Simulation summary

We ran TPSS on ordered Cs$_{0.25}$Rb$_{0.25}$K$_{0.5}$Cl [P2/m] (remark: doubtful) and found that its hole conductivity effective mass (directional harmonic mean) is 1.958 m_0. We ran DFT-PBEsol on GaAl$_{6}$P$_{7}$ [R3m] and found that its hole conductivity effective mass (directional harmonic mean) is 0.348 m_0, its G$_{H}$ is 46.63 GPa, its E$_{VRH}$ is 118.6 GPa, its elastic constant C$_{11}$ is 157.9 GPa and its elastic constant C$_{12}$ is 55.89 GPa. We ran revTPSS on Na$_{2}$ScSbSe$_{4}$ [P2/m] and found that its hole conductivity effective mass (directional harmonic mean) is 0.350 m_0. When Mg$_{7}$Se$_{6}$Te [R3m] is calculated with DFT (LDA), the hole conductivity effective mass (directional harmonic mean) is 0.459 m_0. When CaAg$_{2}$Te$_{2}$ [P$\bar{3}$m1] is calculated with DFT (LDA), the hole conductivity effective mass (directional harmonic mean) is 0.204 m_0, the G$_{H}$ is 15.66 GPa, the E$_{VRH}$ is 43.04 GPa, the elastic constant C$_{11}$ is 85.58 GPa and the elastic constant C$_{12}$ is 46.77 GPa. When RbLiMgTe$_{2}$ [I$\bar{4}$m2] is calculated with DFT-PBEsol, the hole conductivity effective mass (directional harmonic mean) is 0.754 m_0, the G$_{H}$ is 10.42 GPa, the E$_{VRH}$ is 26.51 GPa, the elastic constant C$_{11}$ is 44.54 GPa and the elastic constant C$_{12}$ is 7.44 GPa. We ran DFT (LDA) on Sr3Se2Te [P-3m1] and found that its hole conductivity effective mass (directional harmonic mean) is 0.407 m_0, its G$_{H}$ is 28.39 GPa, its E$_{VRH}$ is 70.66 GPa, its elastic constant C$_{11}$ is 81.49 GPa and its elastic constant C$_{12}$ is 23.57 GPa. When Cs$_{2}$Rb$_{3}$LiF$_{6}$ [C2] is calculated with DFT-PBEsol (remark: doubtful), the hole conductivity effective mass (directional harmonic mean) is 3.251 m_0. When Sc$_{2}$InAl$_{3}$N$_{6}$ [P$\bar{3}$m1] is calculated with DFT-r2SCAN, the hole conductivity effective mass (directional harmonic mean) is 0.654 m_0. When K$_{2}$VMnF$_{6}$ [Fm$\bar{3}$m] is calculated with PBEsol+U (remark: doubtful), the hole conductivity effective mass (directional harmonic mean) is 9.214 m_0. When Ba$_{2}$PtSe [P4/mmm] is calculated with DFT-r2SCAN, the hole conductivity effective mass (directional harmonic mean) is 0.351 m_0. When BeZn4Te5 [R3m] is calculated with DFT-r2SCAN, the hole conductivity effective mass (directional harmonic mean) is 0.261 m_0.